Computed values

[PBE+D3(BJ)] WNbS₃Se [P3m1, trigonal], neutral oxygen interstitial (Oᵢ), vs. pure elements, 24 atoms/cell: formation energy E_f = -0.30 eV
[GGA-PBEsol] ZnBeO₂ [P3m1, trigonal], neutral oxygen vacancy defect (VO) (next to 3 Be and 1 Zn), vs. pure elements, 36 atoms/cell (remark: doubtful: it includes the strain energy of another functional's geometry): formation energy E_f = 5.58 eV
[PET-OMat-S (machine-learned potential)] InAgAu₃ [P3m1, trigonal], neutral antisite indium on the gold sublattice (InAu) (next to 3 Ag, 6 Au and 2 In), vs. pure elements, 30 atoms/cell: formation energy E_f = -0.05 eV
[GGA-PBEsol] GeSi2N4 [I-42d], neutral N vacancy, 28-atom cell, from the pure elements (remark: doubtful: it includes the strain energy of another functional's geometry): formation energy E_f = 4.28 eV
[SevenNet-l3i5 (machine-learned potential)] NbW2MoS8 [P-6m2], neutral S vacancy (site 3 of 4), 36-atom cell, from the pure elements (remark: doubtful: it includes the strain energy of another functional's geometry): formation energy E_f = 2.64 eV
[LDA] Sr4SiIBr3 [P-43m], neutral Br vacancy, 36-atom cell, from the pure elements: formation energy E_f = 3.54 eV
[PET-OMat-S (machine-learned potential)] MgCaH₄ [P2₁/m, monoclinic], neutral calcium vacancy defect (VCa), vs. pure elements, 24 atoms/cell: formation energy E_f = 3.24 eV
[MACE-MPA-0 (machine-learned potential)] TaAsO₅ [P4/nmm, tetragonal], neutral tantalum vacancy defect (VTa), vs. pure elements, 28 atoms/cell: formation energy E_f = 18.18 eV
[LDA] antifluorite lithium selenide [Fm3̄m, cubic], neutral selenium vacancy defect (VSe), 48-atom supercell, Se-rich conditions (remark: doubtful: it includes the strain energy of another functional's geometry): formation energy E_f = 4.82 eV
[MACE-MPA-0 (machine-learned potential)] Si6Ge5Sn [P3m1], neutral Sn interstitial, 36-atom cell, from the pure elements: formation energy E_f = 2.21 eV
[r²SCAN] KH₂N [P2₁/m, monoclinic], neutral hydrogen vacancy defect (VH), vs. pure elements, 32 atoms/cell: formation energy E_f = 2.23 eV
[LDA] MoTaSe₄ [P6̄m2, hexagonal], neutral hydrogen interstitial (Hᵢ), vs. pure elements, 24 atoms/cell (remark: doubtful: it includes the strain energy of another functional's geometry): formation energy E_f = -1.01 eV
[GGA-PBEsol] BaMnO3 [Pm-3m], neutral Ba vacancy, 40-atom cell, from the pure elements: formation energy E_f = 8.30 eV
[r²SCAN] NiCo [R3̄m, rhombohedral], neutral antisite nickel on the cobalt sublattice (NiCo), 32-atom supercell, Co-rich conditions: formation energy E_f = -0.02 eV
[GGA-PBE] GaScO₃ [R3c, rhombohedral], neutral scandium vacancy defect (VSc), vs. pure elements, 40 atoms/cell (remark: doubtful: it includes the strain energy of another functional's geometry): formation energy E_f = 13.29 eV
[SevenNet-l3i5 (machine-learned potential)] SnTiBa₂O₆ [Amm2, orthorhombic], neutral barium vacancy defect (VBa), vs. pure elements, 30 atoms/cell: formation energy E_f = 8.33 eV
[optB88-vdW] rhombohedral Al4C3 [R-3m], neutral C vacancy (6-fold site), 49-atom cell, C-rich (remark: doubtful: it includes the strain energy of another functional's geometry): formation energy E_f = 3.29 eV
[GGA-PBEsol] ZnMgO₂ [P3m1, trigonal], neutral antisite zinc on the magnesium sublattice (ZnMg), vs. pure elements, 36 atoms/cell: formation energy E_f = 2.40 eV
[PET-OMAD-S (machine-learned potential)] Mo₃WN₄ [P6̄m2, hexagonal], neutral nitrogen interstitial (Nᵢ), vs. pure elements, 32 atoms/cell: formation energy E_f = 2.58 eV
[GGA-PBEsol] Hf3Zr2N5 [C2/m], neutral N interstitial, 30-atom cell, from the pure elements (remark: doubtful: it relaxed to a cell whose proportions differ from the given one's by over 8%): formation energy E_f = 2.84 eV
[WC] Al₅GaP₂Sb₄ [Cm, monoclinic], neutral gallium interstitial (Gaᵢ), vs. pure elements, 36 atoms/cell (remark: doubtful: it includes the strain energy of another functional's geometry): formation energy E_f = 1.25 eV
[GGA-PBE] zirconium ditelluride [P3̄m1, trigonal], neutral oxygen interstitial (Oᵢ), 27-atom supercell, Te-rich conditions (remark: doubtful: it includes the strain energy of another functional's geometry): formation energy E_f = -1.68 eV
[GGA-PBE] zinc blende SnGe, neutral antisite tin on the germanium sublattice (SnGe), 32-atom supercell, Sn-rich conditions: formation energy E_f = 0.14 eV
[LDA] AlScYN₃ [P1, triclinic], neutral yttrium vacancy defect (VY) (site 2 of 2), vs. pure elements, 24 atoms/cell (remark: doubtful: it includes the strain energy of another functional's geometry): formation energy E_f = 9.16 eV